formula  case  theory  remark  reaction energy [eV]
unsaturated As bond with As, Ga and In back-bonds, one each, near the interface of Al2O3 on As-terminated In0.5Ga0.5As(001)  1.3 Å into the In0.5Ga0.5As from interface 1, the upper As-terminated (001) face of In0.5Ga0.5As against Al2O3, total charge 0, reaction: among the atoms of As-H + HCl, a step that breaks As-H and As-H and forms H-H  HSE06  one path at one site in one model; not checked against measurements  0.90
O vacancy near the interface between amorphous Al2O3 and monolayer MoS2, Al2O3 on top  6.2 Å into the amorphous Al2O3 from interface 1, total charge 0, reaction: the O vacancy + H2 → 2 H on its cations  RPBE  one path at one site in one model; may include a change elsewhere in the stack; the H2 is bound to the site; not checked against measurements  -2.50
an N dangling bond (backed by three Ga) near the interface of HfO2 on GaN(0001)  1.1 Å into the GaN from interface 2, the N face, (000-1), of GaN against HfO2, total charge 0, reaction: N-H + H′2 → N-H′ + HH′  HISS  one path at one site in one model; not checked against measurements  -1.03
a regular Al-O bond near the interface of amorphous Al2O3 on amorphous SiO2  0.1 Å into the amorphous Al2O3 from interface 2, total charge 0, reaction: Al-O + H2 → Al-H + H-O  r2SCAN+rVV10  one path at one site in one model; the bonds that change differ from those named; not checked against measurements  0.89
trivalent Si center back-bonded to two Si atoms and one O atom near the Si(001)/Al2O3 interface  0.6 Å into the Si from interface 2, the lower (001) face of Si against Al2O3, total charge 0, reaction: Si• + HCl → Si-Cl + H  HISS  one path at one site in one model; the released atom ends up bonded, not free; an end point may not be fully relaxed; not checked against measurements  -1.33
a C dangling bond (backed by three Si) near the interface of SiO2 on the polar faces of 4H-SiC  0.8 Å into the 4H-SiC from interface 2, the C face, (000-1), of 4H-SiC against SiO2, total charge +1, reaction: among the atoms of C-H + H in a bond of the channel, a step that breaks C-H and Si-H and forms C-H and C-Si  HSE06  one path at one site in one model; the products have a lower arrangement; this method missed its lab check  0.04
regular Ge-O bond near the interface of GeO2 on Ge(001)  1.4 Å into the amorphous GeO2 from interface 1, total charge 0, reaction: among the atoms of Ge-O + H2O, a step that breaks Ge-O and O-H and forms Ge-O and O-H  HSE06  one path at one site in one model; not checked against measurements  0.30
dangling bond on an As atom bonded to three Ga, near the HfO2–GaAs(110) interface  1.2 Å into the GaAs from interface 2, the lower (110) face of GaAs against HfO2, total charge 0, reaction: As• + H2O → As-OH + H  LC-ωPBE  one path at one site in one model; the released atom ends up bonded, not free; an end point may not be fully relaxed; the end is hardly a minimum; the path dips below its start; not checked against measurements  2.36
near-interfacial oxygen vacancy in the Al2O3/Ge(001) system  2.5 Å into the amorphous Al2O3 from interface 1, the upper (001) face of Ge against Al2O3, total charge +1, reaction: H in the O vacancy → the vacancy + H on a nearby anion  HISS  one path at one site in one model; an end point may not be fully relaxed; the path dips below its start; the path dips below its end; not checked against measurements  2.21